crystal, space group, system, functional, remark, result
ordered Zn₀.₅Cd₀.₅S₀.₂₅Se₀.₂₅Te₀.₅, "Amm2, No. 38", "(001) in-plane biaxial strain of -2.4%, no out-of-plane cell relaxation", PBEsol, -, calculated direct band gap 0.499 eV
KF, "Fm3̄m, No. 225", -, LDA, -, electron effective mass m* 0.52 m₀
TiPd, "P4/nmm, No. 129", lattice fixed to that of TiAu, r2SCAN, -, ⟨dNN⟩ 2.659 Å; mean distance d_avg of the 14 nearest atoms from the Pd site 2.986 Å
CaAuF₅, "P1̄, No. 2", -, r2SCAN, -, bulk modulus B0 22 GPa
C₆H₂F₄O₂, "P2₁/c, No. 14", (010) plane strained biaxially by +1%, r2SCAN+D3(BJ), -, lowest zone-center optical phonon frequency (negative if imaginary) 42.08 cm⁻¹
SrLa2TiO6, R-3, on the lattice of SrLa2SnO6, PBEsol, -, calculated direct band gap 3.086 eV
In₃B₂As₅, "Imm2, No. 44", (100) plane strained biaxially by -1.5%, GAM, -, "energy relative to the unstrained structure 5.125 meV/atom; average in-plane normal stress (+ tensile, − compressive) -2.382 GPa"
Na2TaBiSe6, R-3, -, v2-sregTM, doubtful, average DOS within approximately ±0.2 eV of the Fermi level 0.560 states/eV per atom
BaYb₂NiO₅, "Immm, No. 71", -, r2SCAN, 4f moments left out, net magnetic moment μ 0.2 μB/atom
Au3Ag, I4/mmm, -, LDA, -, mean atomic volume 16 Å³/atom
B3Al5As3Sb5, R3m, -, r2SCAN, -, calculated VBM–CBM gap 0.0 eV
CsGaSe₂, "Immm, No. 71", pressure: 8 GPa, HSE06, -, lattice parameter a 5.835 Å; b-axis lattice constant 6.929 Å; c 10.43 Å; ρ 5.681 g/cm^3; ⟨dNN⟩ 2.603 Å; mean distance d_avg of the 4 nearest atoms from the Ga site 2.370 Å
MgIrCuZn, "Pmmm, No. 47", -, AM05, doubtful: it includes the strain energy of another functional's geometry, formation enthalpy -0.2 eV/atom
PbZrO₃, "P2₁/m, No. 11", +1.2% uniaxial deformation along [010], r2SCAN, doubtful, hole eff. mass (directional harmonic avg.) 1.062 m₀
SnCdSeTe, Pmmm, at 2 GPa, r2SCAN, -, lattice parameter a 5.984 Å; b-axis lattice constant 5.972 Å; c 5.973 Å; ρ 6.810 g/cm^3; ⟨dNN⟩ 2.986 Å; mean distance d_avg of the 6 nearest atoms from the Cd site 2.988 Å
Hf5FeZn4, P4/mmm, -, PBEsol, -, net magnetic moment μ 0.0 μB/atom
FeNi₅, "P4/mmm, No. 123", -, EV93, -, calculated VBM–CBM gap 0.0 eV
TiVPb₂S₈, "P3̄m1, No. 164", lattice fixed to that of TiVSn₂S₈, r2SCAN+D3(BJ), -, calculated VBM–CBM gap 0.0 eV
Ag4Cu3Al, I4/mmm, on the lattice of Pt4Cu3Al, r2SCAN, -, average DOS within approximately ±0.2 eV of the Fermi level 0.287 states/eV per atom
ordered PbMgS₀.₅Se₁.₅, "P4mm, No. 99", (110) plane strained biaxially by +3%, r2SCAN, -, "hole eff. mass (directional harmonic avg.) 0.280 m₀; energy relative to the unstrained structure 13.91 meV/atom; average in-plane normal stress (+ tensile, − compressive) 2.644 GPa"
BeTe, F-43m, -, LDA, -, mean atomic volume 22 Å³/atom
ReNiSn, "P4̄3m, No. 215", -, LDA, -, average DOS within approximately ±0.4 eV of the Fermi level 1.084 states/eV per atom; largest atomic spin magnetic moment 0.000 Bohr magnetons
PdO2F2, P-1, "+2.4% biaxial strain in the (100) plane, other dimensions held", r2SCAN+D3(BJ), -, "energy relative to the unstrained structure 4.207 meV/atom; average in-plane normal stress (+ tensile, − compressive) 2.920 GPa"
NaBe₄P₃, "R3̄m, No. 166", -, PBEsol, -, calculated direct band gap 1.723 eV